According to HSE06, N substituting for O near the interface of SiO2 on Si3N4 (1.4 Å into the amorphous SiO2 from interface 2, at a site bonded to 2 Si) (remark: one site in one model; this method missed its lab check; includes rebonding) has a vertical charge transition level above the VBM of amorphous Si3N4 (charge +1 → 0) of 4.33 eV, a relaxation energy after the vertical transition from charge +1 to 0 of 4.11 eV and a mass-weighted structural difference between the equilibrium geometries in charge states +1 and 0 of 9.7 amu^½ Å.